Calculated properties

r²SCAN+U run on Ti2VO6 [P42/mnm] finished: maximum local magnetic moment = 0.81 Bohr magnetons, magnetisation μ_0M = 0.00 T, energy of the lowest non-ferromagnetic order relative to the ferromagnetic state = -2 meV per magnetic atom
r²SCAN run on TlAuS2 [P4/mbm] finished: ρ = 7.67 g/cm³, ΔE vs. competing phases = 12 meV/atom, E_coh = 3.10 eV per atom
AFQMC on the volume (with the RPA's size correction) run on MgAl2GeN4 [I-42m] finished: AFQMC bulk modulus = 188.1 GPa, AFQMC atomic volume = 11.14 Å³/atom, AFQMC volume correction = 0.9 %
HSE run on Li2CaSiS4 [I-42m] finished: calculated bandgap = 3.71 eV